{"compound": "chalcopyrite ZnGeAs2", "space_group": "I-42d", "experimental value": "density 5.29 g/cm³ (298 K, pycnometry)", "method": "r2SCAN+rVV10", "density ρ [g/cm³]": 5.37, "formation energy with respect to competing phases [meV atom⁻¹]": -64, "cohesive energy E_c [eV per atom]": 3.18}
{"compound": "PbZrO3", "space_group": "#38", "experimental value": "PbZrO3 (Pbam): density 8.3 g/cm³", "method": "r2SCAN", "density ρ [g/cm³]": 7.84, "formation energy with respect to competing phases [meV atom⁻¹]": 38, "cohesive energy E_c [eV per atom]": 6.09}
{"compound": "BaHfN2", "space_group": "#129", "method": "r2SCAN+rVV10", "density ρ [g/cm³]": 8.04, "formation energy with respect to competing phases [meV atom⁻¹]": -111, "cohesive energy E_c [eV per atom]": 6.28}
{"compound": "CuGa2AsTe2", "space_group": "#119", "method": "r2SCAN", "density ρ [g/cm³]": 5.73, "formation energy with respect to competing phases [meV atom⁻¹]": 17, "cohesive energy E_c [eV per atom]": 3.19}
{"compound": "Ca12AgV7O32", "space_group": "#1", "method": "r2SCAN", "density ρ [g/cm³]": 3.56, "formation energy with respect to competing phases [meV atom⁻¹]": 60, "cohesive energy E_c [eV per atom]": 5.76}
{"compound": "TmBiTe3", "space_group": "#160", "method": "r2SCAN+rVV10", "density ρ [g/cm³]": 7.46, "formation energy with respect to competing phases [meV atom⁻¹]": 23}
{"compound": "Cd5Te4Se", "space_group": "P3m1", "method": "r2SCAN", "density ρ [g/cm³]": 5.63, "formation energy with respect to competing phases [meV atom⁻¹]": 14, "cohesive energy E_c [eV per atom]": 2.29}
{"compound": "CeCuIn", "space_group": "#189", "method": "r2SCAN", "density ρ [g/cm³]": 7.77, "formation energy with respect to competing phases [meV atom⁻¹]": -10, "cohesive energy E_c [eV per atom]": 3.82, "N(E_F) [per eV per atom]": 0.82}
{"compound": "SrNi10Bi6", "space_group": "#62", "method": "r2SCAN", "density ρ [g/cm³]": 10.03, "formation energy with respect to competing phases [meV atom⁻¹]": 198, "cohesive energy E_c [eV per atom]": 3.57, "N(E_F) [per eV per atom]": 0.65}
{"compound": "BaZnBi2", "space_group": "#139", "experimental value": "density 7.98 g/cm³ (SrZnBi2 type, single crystal, X-ray density, X-ray diffraction)", "method": "r2SCAN+rVV10", "density ρ [g/cm³]": 8.10, "formation energy with respect to competing phases [meV atom⁻¹]": 1, "cohesive energy E_c [eV per atom]": 2.86, "N(E_F) [per eV per atom]": 0.14}
{"compound": "MnGaSn", "space_group": "#139", "method": "r2SCAN", "density ρ [g/cm³]": 7.13, "formation energy with respect to competing phases [meV atom⁻¹]": 77, "cohesive energy E_c [eV per atom]": 3.19, "N(E_F) [per eV per atom]": 0.45}
{"compound": "HoPtIn", "space_group": "#189", "method": "r2SCAN", "density ρ [g/cm³]": 12.32, "formation energy with respect to competing phases [meV atom⁻¹]": -67, "N(E_F) [per eV per atom]": 0.78}
{"compound": "LiBaYTe3", "space_group": "Cmcm", "method": "r2SCAN+rVV10", "density ρ [g/cm³]": 5.31, "formation energy with respect to competing phases [meV atom⁻¹]": -19, "cohesive energy E_c [eV per atom]": 4.35}
{"compound": "Mo2O2(PO4)(P2O7)", "space_group": "#14", "method": "r2SCAN+U", "density ρ [g/cm³]": 2.90, "formation energy with respect to competing phases [meV atom⁻¹]": 1}
{"compound": "Ti3W", "space_group": "P21/m", "method": "r2SCAN", "density ρ [g/cm³]": 8.09, "formation energy with respect to competing phases [meV atom⁻¹]": 69, "cohesive energy E_c [eV per atom]": 5.46, "N(E_F) [per eV per atom]": 1.42}
{"compound": "BaCoO2", "space_group": "#152", "method": "r2SCAN", "density ρ [g/cm³]": 5.73, "formation energy with respect to competing phases [meV atom⁻¹]": 13, "cohesive energy E_c [eV per atom]": 5.12}
{"compound": "WO(P2O7)", "space_group": "#12", "method": "r2SCAN+rVV10", "density ρ [g/cm³]": 4.65, "formation energy with respect to competing phases [meV atom⁻¹]": -13, "cohesive energy E_c [eV per atom]": 5.77}
{"compound": "Y3GaTe2", "space_group": "Immm", "method": "r2SCAN", "density ρ [g/cm³]": 5.76, "formation energy with respect to competing phases [meV atom⁻¹]": 19, "cohesive energy E_c [eV per atom]": 4.61, "N(E_F) [per eV per atom]": 0.26}
{"compound": "Ga35RuN36", "space_group": "#8", "method": "r2SCAN", "density ρ [g/cm³]": 6.15, "formation energy with respect to competing phases [meV atom⁻¹]": 48, "cohesive energy E_c [eV per atom]": 4.45}
{"compound": "TaW7", "space_group": "#166", "method": "r2SCAN", "density ρ [g/cm³]": 18.94, "formation energy with respect to competing phases [meV atom⁻¹]": 1, "cohesive energy E_c [eV per atom]": 8.03, "N(E_F) [per eV per atom]": 0.31}
{"compound": "SrLaZnRuO6", "space_group": "#7", "method": "r2SCAN", "density ρ [g/cm³]": 6.56, "formation energy with respect to competing phases [meV atom⁻¹]": -12, "cohesive energy E_c [eV per atom]": 5.44}
{"compound": "Ba3Cd9In2", "space_group": "#71", "method": "r2SCAN", "density ρ [g/cm³]": 6.94, "formation energy with respect to competing phases [meV atom⁻¹]": 37, "cohesive energy E_c [eV per atom]": 1.80, "N(E_F) [per eV per atom]": 0.54}
{"compound": "C40 TaSi2", "space_group": "#181", "experimental value": "density 9.1 g/cm³ (C40)", "method": "r2SCAN", "density ρ [g/cm³]": 9.11, "formation energy with respect to competing phases [meV atom⁻¹]": -104, "cohesive energy E_c [eV per atom]": 6.22, "N(E_F) [per eV per atom]": 0.31}
{"compound": "Fe2Co5Ni5", "space_group": "#12", "method": "r2SCAN", "density ρ [g/cm³]": 8.92, "formation energy with respect to competing phases [meV atom⁻¹]": 55, "cohesive energy E_c [eV per atom]": 4.72, "N(E_F) [per eV per atom]": 0.65}